amorphous 55.1SiO2·26.8Y2O3·18.1Al2O3; r²SCAN with HSE06's shift (remark: a learned potential made the glass); computed Tauc gap 6.34 eV; refractive index at 633 nm 1.728
amorphous Ge25Te45Se30; r²SCAN with HSE06's shift (remark: a learned potential made the glass; this method failed a lab check: Tauc gap, between like materials); computed Tauc gap 0.884 eV
amorphous Ti30Nb26Ta24Hf20 oxide; r²SCAN with HSE06's shift (remark: a learned potential made the glass); computed Tauc gap 4.30 eV; refractive index at 633 nm 2.200
amorphous 33.3La2O3·37.3HfO2·29.3PbO; r²SCAN with HSE06's shift (remark: a learned potential made the glass); computed Tauc gap 3.43 eV; refractive index at 633 nm 2.177
a-As50Te50; r²SCAN with HSE06's shift (remark: a learned potential made the glass; this method failed a lab check: Tauc gap, between like materials); computed Tauc gap 0.650 eV
a-B0.62Al0.3Y0.08ON0.333; r²SCAN with HSE06's shift (remark: a learned potential made the glass); computed Tauc gap 5.19 eV; refractive index at 633 nm 1.685
a-Ga10Ge20Sb40S30; r²SCAN with HSE06's shift (remark: a learned potential made the glass; this method failed a lab check: Tauc gap, between like materials); computed Tauc gap 0.426 eV
amorphous 37.9Ta2O5·48.5TiO2·13.6Bi2O3; r²SCAN with HSE06's shift (remark: a learned potential made the glass); computed Tauc gap 4.07 eV; refractive index at 633 nm 2.261
a-Ge16Sb45S39; r²SCAN with HSE06's shift (remark: a learned potential made the glass; this method failed a lab check: Tauc gap, between like materials); computed Tauc gap 0.496 eV
amorphous 89.5TiO2·5.3Bi2O3·5.3WO3; r²SCAN with HSE06's shift (remark: a learned potential made the glass); computed Tauc gap 3.80 eV; refractive index at 633 nm 2.426
amorphous 66.7SiO2·26.7B2O3·6.7Li2O; r²SCAN with HSE06's shift (remark: a learned potential made the glass); computed Tauc gap 7.62 eV; refractive index at 633 nm 1.483
amorphous Ge15Si15Te57Se13; r²SCAN with HSE06's shift (remark: a learned potential made the glass; this method failed a lab check: Tauc gap, between like materials); computed Tauc gap 0.909 eV
amorphous Ge25Se45Te30; r²SCAN with HSE06's shift (remark: a learned potential made the glass; this method failed a lab check: Tauc gap, between like materials); computed Tauc gap 1.20 eV
amorphous 60.3ZnO·11.7Ga2O3·22.3WO3·5.6SnO2; r²SCAN with HSE06's shift (remark: a learned potential made the glass); computed Tauc gap 3.67 eV; refractive index at 633 nm 1.946
amorphous 50.3GeO2·14.3Al2O3·22.9ZrO2·12.6SiO2; r²SCAN with HSE06's shift (remark: a learned potential made the glass); computed Tauc gap 5.18 eV; refractive index at 633 nm 1.775
a-Ga24Ge14Se62; r²SCAN with HSE06's shift (remark: a learned potential made the glass; this method failed a lab check: Tauc gap, between like materials); computed Tauc gap 1.58 eV
amorphous Hf71Si20Al9 oxynitride with 50% N; r²SCAN with HSE06's shift (remark: a learned potential made the glass); computed Tauc gap 3.50 eV; refractive index at 633 nm 2.324
a-Ge10Sb25Te10Se55; r²SCAN with HSE06's shift (remark: a learned potential made the glass; this method failed a lab check: Tauc gap, between like materials); computed Tauc gap 1.44 eV
a-As31Se69; r²SCAN with HSE06's shift (remark: a learned potential made the glass; this method failed a lab check: Tauc gap, between like materials); computed Tauc gap 1.56 eV
amorphous 62.6Ta2O5·37.4TiO2; r²SCAN with HSE06's shift (remark: a learned potential made the glass); computed Tauc gap 4.30 eV; refractive index at 633 nm 2.161
amorphous Si14Ge8Te42S36; r²SCAN with HSE06's shift (remark: a learned potential made the glass; this method failed a lab check: Tauc gap, between like materials); computed Tauc gap 0.884 eV
amorphous Sb46Ge24Se30; r²SCAN with HSE06's shift (remark: a learned potential made the glass; this method failed a lab check: Tauc gap, between like materials); computed Tauc gap 0.455 eV
a-Ge11As39Sb20Te30; r²SCAN with HSE06's shift (remark: a learned potential made the glass; this method failed a lab check: Tauc gap, between like materials); computed Tauc gap 0.611 eV
amorphous Si72Zr22Mg6 oxynitride with 36% N; r²SCAN with HSE06's shift (remark: a learned potential made the glass); computed Tauc gap 3.95 eV; refractive index at 633 nm 1.870
amorphous 90.1HfO2·9.9Lu2O3; r²SCAN with HSE06's shift (remark: a learned potential made the glass); computed Tauc gap 5.41 eV; refractive index at 633 nm 2.083
a-Hf0.5Lu0.38Al0.12O0.7N0.7; r²SCAN with HSE06's shift (remark: a learned potential made the glass); computed Tauc gap 3.23 eV; refractive index at 633 nm 2.358
a-SiO0.444N1.037; r²SCAN with HSE06's shift (remark: a learned potential made the glass); computed Tauc gap 5.00 eV; refractive index at 633 nm 1.899
a-Ge20As50Te30; r²SCAN with HSE06's shift (remark: a learned potential made the glass; this method failed a lab check: Tauc gap, between like materials); computed Tauc gap 0.631 eV
amorphous 26.7La2O3·51.9HfO2·21.5Nb2O5; r²SCAN with HSE06's shift (remark: a learned potential made the glass); computed Tauc gap 4.63 eV; refractive index at 633 nm 2.088
amorphous 51.9ZnO·31.7SiO2·5.8In2O3·10.6WO3; r²SCAN with HSE06's shift (remark: a learned potential made the glass); computed Tauc gap 4.15 eV; refractive index at 633 nm 1.807
a-Ge47Te43S10; r²SCAN with HSE06's shift (remark: a learned potential made the glass; this method failed a lab check: Tauc gap, between like materials); computed Tauc gap 0.286 eV
amorphous 61ZrO2·39HfO2; r²SCAN with HSE06's shift (remark: a learned potential made the glass); computed Tauc gap 5.18 eV; refractive index at 633 nm 2.150